Computed values

CaZnSn [Pnma]
functional: DFT (PBEsol)
DOS within ~0.4 eV of E_F: 0.267 states/eV per atom

ordered Zr0.5Ti0.5Te2 [P2/m]
functional: DFT-LDA
DOS within ~0.4 eV of E_F: 0.475 states/eV per atom

NbTi5C6 [P-3m1], Mg dopant on a Ti site (site 1 of 3), site fraction 1/20
functional: DFT (PBEsol)
DOS within ~0.4 eV of E_F: 0.216 states/eV per atom

CoNiSi [Pnma]
functional: DFT (PBEsol)
DOS within ~0.4 eV of E_F: 0.789 states/eV per atom

L12 TaCo3 [Pm-3m]
functional: vdW-DF3-opt1
DOS within ~0.4 eV of E_F: 1.116 states/eV per atom

Mn6CoPt [P4/mmm], neutral Mn vacancy (next to 2 Co, 8 Mn and 2 Pt), 32-atom cell
functional: DFT (PBEsol)
remark: doubtful: the cells may be in different spin or electronic states, so their differences needn't come from the stated change
DOS within ~0.4 eV of E_F: 0.994 states/eV per atom
spin polarisation in the vicinity of the Fermi level: -5.92 %
total spin moment m_s of the cell: 10.44 Bohr magnetons
largest atomic spin magnetic moment: 2.392 Bohr magnetons

MgNbIrNi [F-43m], Ag dopant on an Ir site, site fraction 1/8
functional: HSE06 hybrid DFT
DOS within ~0.4 eV of E_F: 0.581 states/eV per atom

ScPtZn [P31m]
functional: r2SCAN meta-GGA
DOS within ~0.4 eV of E_F: 0.642 states/eV per atom

Ni3Si [Pm-3m], Pt substituting for Ni, 1 in 24
functional: HSEsol
DOS within ~0.4 eV of E_F: 0.374 states/eV per atom

SrNi4SbAs2 [P4/mmm], neutral As-on-Ni antisite, 32-atom host supercell
functional: r2SCAN meta-GGA
DOS within ~0.4 eV of E_F: 0.570 states/eV per atom

MnRhAsO [P4/nmm], neutral Rh-site vacancy, 32-atom host supercell
functional: BEEF-vdW
DOS within ~0.4 eV of E_F: 0.337 states/eV per atom
total spin moment m_s of the cell: 0.001 Bohr magnetons
largest atomic spin magnetic moment: 4.194 Bohr magnetons

Hf7C3 [R-3m], Y dopant on a Hf site (site 4 of 4), site fraction 1/28
functional: r2SCAN meta-GGA
DOS within ~0.4 eV of E_F: 0.539 states/eV per atom

CaZn4Al2 [I4/mmm], neutral Ca-site vacancy, 28-atom host supercell
functional: vdW-DF-cx
DOS within ~0.4 eV of E_F: 0.332 states/eV per atom

Ta3B2 [P4/mbm], S dopant on a B site, site fraction 1/12
functional: r2SCAN meta-GGA
DOS within ~0.4 eV of E_F: 0.231 states/eV per atom

Hf3O [P6_322]
functional: HSE06 hybrid DFT
DOS within ~0.4 eV of E_F: 0.396 states/eV per atom

A15 V3Sb [Pm-3n]
functional: r2SCAN-L
DOS within ~0.4 eV of E_F: 0.807 states/eV per atom